formula  case  functional  remark  core-level N 1s binding energy (from the vacuum level of the adsorbate-free surface, calibrated to one measured line) [eV]  core-level N 1s binding-energy shift (relative to the substrate's own line) [eV]
(0001) face of beta-Si₃N₄ bearing 6.0 NH₂ and 6.0 NH species per square nanometre  surface N atom (bonded to H and Si, and to B of the adsorbate; donating an H bond to N; level with the adsorbate-free surface's top heavy atom) beside the adsorbed product of the step N-H* + BCl3 → N-BCl2* + HCl, coverage 0.67 per nm²  HSE06 ΔSCF on r2SCAN+rVV10 geometries  its lab check passed, but had no case like this; the product may have lower forms  402.00  1.56